Compound & Symmetry & Case & Functional & Remark & Result \\
\hline
orthorhombic Hf₀.₅Zr₀.₅O₂ capacitor with W(001) electrodes & - & O atom (bonded to 1 Hf at 1.98 Å and 1 Zr at 1.99 Å with an angle of 153°; 2.8 Å from the defect's centre; 4.2 Å into the orthorhombic Hf0.5Zr0.5O2 from the electrode's outer plane that the polarization points away from) at N on O's site (1.8 Å into the orthorhombic Hf0.5Zr0.5O2 from the electrode's outer plane that the polarization points away from) in a stack & r2SCAN & one small model of the interface & Bader charge of O (ground state) -1.29 e; gain of electrons on the atom with a core hole (in the bands within about 1 eV of the Fermi level) -0.01 \\
zinc-blende BN & - & O(N)-Hᵢ pair, charge +1, spin 1/2, about C3v symmetry, nucleus: B with 4 N at 1.54 to 1.57 Å, 3.32 Å from the atom with the most spin, mean of 3 alike & r²SCAN on HSE06 geometries & this charge is never the stable one; in a test radical the isotropic part was over 25% off the all-electron value & isotropic ¹¹B hyperfine coupling a 15.7 MHz; axial ¹¹B hyperfine coupling b (A∥ = a + 2b) 1.95 MHz \\
O_i point defect near the interface of a-HfO₂ on a-InGa₃Zn₂O₈ & - & 5.9 Å into the amorphous InGa3Zn2O8 from interface 1, bonded to 1 Ga + 1 O + 1 Zn at charge 0, bonded to 3 Ga at charge -2 & HISS & one site in one model; includes a wider rearrangement of the stack; the defect moves or rebonds away from this site; not converged with the cell's size; its depth differs with its charge; the same calculation in HSE06 missed its lab check & effective correlation energy U (charge -1) -1.41 eV \\
a-InGaZnO (In:Ga:Zn = 2:1:3) & - & Zn atom (neighbours O at 1.88, 1.99, 2.00 and 2.03 Å; nearest metal Zn at 2.76 Å), defect-free, quenched sample 5 & LAK ΔSCF on r²SCAN geometries & not checked against measurements; a learned potential made the glass & core-level Zn 2p binding-energy shift (relative to its element's mean in the defect-free film) -0.22 eV \\
monoclinic HfO₂ & P2₁/c, No. 14 & Al(Hf)-Cuᵢ pair, in its lowest form at each charge & r2SCAN & not checked against measurements & relaxation volume (charge 0) 1.3 Å³; slope of the formation energy with tensile biaxial strain in the (001) plane (charge 0) 82 meV/%; slope of the formation energy with tensile strain under uniaxial stress along [100] (charge 0) 10 meV/% \\
gas-phase reaction Rh(Me-amd)(CO)₂ + SiH₂Cl₂ → RhH(Me-amd)(SiHCl₂)(CO)₂ & - & Me-amd: N,N'-dimethylacetamidinate & ωB97M-V//ωB97X-D3(BJ) & this method missed its lab check on activation energies & activation enthalpy at 298 K (from separated reactants, singlet path) 30.1 kJ/mol \\
alpha-Al₂O₃ & R3̄c, No. 167 & Na(Al), net spin 1 μB at charge -1 and 0 μB at charge -2 & r2SCAN & less sure for a partly filled level & mass-weighted displacement ΔQ between the charge states (-1/-2) 0.61 amu^½ Å; largest displacement of an atom between the charge states (-1/-2) 0.04 Å \\
a-In-Ga-O (cation ratio In:Ga = 1:2) & - & Ga atom (bonded to 5 O; 3.41 Å from the defect) at an O vacancy holding one H (charge -1; as H on metal; the missing O was bonded to 3 Ga; nearest metals Ga at 1.6 Å, In at 2.2 Å, Ga at 2.3 Å, Ga at 2.9 Å and Ga at 3.4 Å) & r2SCAN & such values missed their lab check; a learned potential made the glass; metals trap two of the electrons, and in HSE06 such forms are almost never as stable as charge +1 & quadrupole coupling C_Q of ⁷¹Ga 17.3 MHz; field-gradient asymmetry η 0.70 \\